[revPBE] WSSe, 2D sheet, uniaxially strained in-plane by +3%, normal to a shortest lattice vector: strain energy = 9.670 meV atom⁻¹, in-plane uniaxial stress (+ tensile, − compressive) = 3.307 N/m
[MACE-MPA-0+D3(BJ) (machine-learned potential)] CdZnGa4O8 in F-43m, under uniaxial strain of +2.4% in the [110] direction: strain energy = 3.232 meV atom⁻¹, uniaxial tensile stress (negative in compression) = 3.857 GPa
[PBE] GaAlN2 in P3m1, +1% biaxial strain in the (0001) plane (remark: doubtful: it includes the strain energy of another functional's geometry): strain energy = -1.420 meV atom⁻¹
[PET-OMAD-S (machine-learned potential)] HfTlAlBi2 in P-4m2, (100) biaxial strain, ε = -1.6%: strain energy = 3.012 meV atom⁻¹, mean biaxial stress (tension positive) = -1.017 GPa
[GFN1-xTB (tight binding)] Co2PtNiSi4 in Pm, under uniaxial strain of -1.2% in the [010] direction (remark: doubtful: it relaxed to a cell whose proportions differ from the given one's by over 8%): strain energy = 0.342 meV atom⁻¹, uniaxial tensile stress (negative in compression) = -0.873 GPa
[PET-MAD-S 1.6 (machine-learned potential)] eta2-AlCu, under uniaxial strain of +2.4% in the [001] direction: strain energy = 3.644 meV atom⁻¹, uniaxial tensile stress (negative in compression) = 3.506 GPa
[CHGNet 0.3.0 (machine-learned potential)] FeCo2Pt in P2/m, +3.38% [010]/[100] shear strain: strain energy = 1.639 meV atom⁻¹, shear stress σ_s = 1.378 GPa
[PBEsol] Li2TaNbO6 in R-3, under uniaxial strain of -3% in the [11-20] direction: strain energy = 6.986 meV atom⁻¹, uniaxial tensile stress (negative in compression) = -6.662 GPa
[PBE] Si3Ge3N8 in Pm, +3% [100]/[010] shear strain: strain energy = 2.501 meV atom⁻¹, shear stress σ_s = 2.301 GPa
[PET-OMAD-S (machine-learned potential)] δ-AuSn in P63/mmc, +1% uniaxial strain along [1-100]: strain energy = 0.361 meV atom⁻¹, uniaxial tensile stress (negative in compression) = 0.562 GPa
[BLYP] Ruddlesden-Popper dibarium stannate, (110) biaxial strain, ε = +1.5%: strain energy = 4.484 meV atom⁻¹, mean biaxial stress (tension positive) = 2.639 GPa
[PET-OMat-S (machine-learned potential)] ZrCS in C2/m, (001) biaxial strain, ε = -1%: strain energy = 2.061 meV atom⁻¹, mean biaxial stress (tension positive) = -2.314 GPa
[optB86b-vdW] TaNbC in P-3m1, +0.75% biaxial strain in the (11-20) plane: strain energy = 2.405 meV atom⁻¹, mean biaxial stress (tension positive) = 3.677 GPa
[PBEsol] YNi2Al3 in P6/mmm, (11-20) biaxial strain, ε = -3%: strain energy = 23.25 meV atom⁻¹, mean biaxial stress (tension positive) = -8.184 GPa
[r²SCAN+D4] CdZn3S4 in P3m1, (10-10) biaxial strain, ε = +0.75%: strain energy = 0.938 meV atom⁻¹, mean biaxial stress (tension positive) = 0.957 GPa
[PBEsol] rock salt lead(II) selenide, (110) biaxial strain, ε_∥ = +1.6%, ε_⊥ = 0: strain energy = 4.967 meV atom⁻¹, mean biaxial stress (tension positive) = 1.895 GPa